In10N2As5PSb2 (#6) by PET-OMAD-S (machine-learned potential) (remark: doubtful: the cell and its end members may not have kept one structure) -> E_mix (ref. In5NAs3Sb and In5NP3Sb, both R3m) 1.716 meV per atom
Sc3AsTe (P21/m), (010) surface, 3.9 Å film by LDA (remark: doubtful: it includes the strain energy of another functional's geometry) -> γ_surf 1.25 J/m²
Li3OsO4 (#12), (010) facet, thickness t = 7.2 Å by PBEsol (remark: not the ground state) -> γ_surf 1.10 J/m²
Co3Al (#225), (110) facet, thickness t = 5.9 Å by HSE06 (remark: doubtful: the cells may be in different spin or electronic states, so their differences needn't come from the stated change) -> net magnetization 1.31 μ_B/atom
BaBe2N2 (I4/mcm), neutral N interstitial, 30-atom cell by PBEsol -> net spin magnetic moment per cell 1 Bohr magnetons, maximum local spin moment 0.266 Bohr magnetons
B2 IrAl (#221), vanadium substituting for Ir, 1 in every 16 substituted by r2SCAN -> lattice constant a 2.997 Å, mean distance between the dopant and its 8 nearest neighbours 2.613 Å, relative change in mean atomic volume 0.377 %
Zr6FeCo5 (#65) by EAM (force field) (remark: without LO-TO splitting) -> highest optical phonon frequency at Γ 255 cm^-1
CsScS2 (#194) by PBEsol -> static dielectric constant ε_0 14.9
MgScGa (#216), (110) facet, thickness t = 6.8 Å by N12-SX (remark: doubtful: it includes the strain energy of another functional's geometry) -> γ_surf 1.26 J/m²
BiSb2As5Te6 (#6) by HSE06 -> volume 28.9 Å^3/atom
In6GaSn2 (#12), (100) facet, thickness t = 18.6 Å by PBEsol -> average nearest-neighbor distance 3.098 Å, film thickness t from the outermost nuclear positions 16.57 Å, minimum distance between any two atoms 2.932 Å
CuO (#131), point defect Sn_Cu, 1 in every 16 substituted by HSE06 (remark: doubtful: it includes the strain energy of another functional's geometry) -> energy of substitution -0.77 eV
SnGeTe3 (#162) by LDA -> B_0 35 GPa
SrIn6Ga2 (#123), point defect C_i^0, 36 atoms/cell by r2SCAN+D3(BJ) -> electronic DOS in a window of about ±0.4 eV centered on the Fermi energy 0.394 states/eV per atom
Sc2SiTe (R-3m), (10-10) surface, 3.4 Å film by r2SCAN+SOC (remark: doubtful: it includes the strain energy of another functional's geometry) -> γ_surf 1.29 J/m²
Hf3Zr2SSe9 (#8) by rVV10 -> volume 25.6 Å^3/atom
Ba2Zn3In4Sn (P-4m2), neutral Zn-on-In antisite (site 2 of 3), 30-atom cell, from the pure elements by optPBE-vdW (remark: doubtful: it includes the strain energy of another functional's geometry) -> E_f 0.22 eV
Mg2CdTe3 (Cc), Bi substituting for Te (site 1 of 3), 1 in 18 by r2SCAN -> net spin magnetic moment per cell 1 Bohr magnetons, maximum local spin moment 0.320 Bohr magnetons
Ba2N6BrCl (#6) by mBEEF -> onset energy of strong light absorption (abs. coeff. 10/μm) 5.009 eV, optical reflectivity at a wavelength of 589 nm 9.814 %, index of refraction at 589 nm 1.912, imaginary refractive index (589 nm) 0.000, index of refraction at 193 nm 0.925, imaginary refractive index (193 nm) 0.974
HoPtSi (#62) by HSE06 -> electronic DOS in a window of about ±0.4 eV centered on the Fermi energy 0.328 states/eV per atom, degree of spin polarisation around E_F -5.54 %, maximum local spin moment 4.042 Bohr magnetons
HfAu4Ga (#65), (100) facet, thickness t = 9.8 Å by PBEsol -> electronic DOS in a window of about ±0.2 eV centered on the Fermi energy 0.402 states/eV per atom
WRh (#123), (110) facet, thickness t = 11.6 Å by r2SCAN+rVV10 (remark: doubtful: it includes the strain energy of another functional's geometry) -> γ_surf 3.66 J/m²
RaSnF6 (R-3), neutral He interstitial, 24-atom cell by HSE06 -> calculated largest spacing between adjacent energy levels near the Fermi level 7.694 eV, calculated gap between the highest occupied and lowest unoccupied levels 7.694 eV
Sc2GeTe (#160), (11-20) facet, thickness t = 4.0 Å by PBEsol -> γ_surf 1.08 J/m²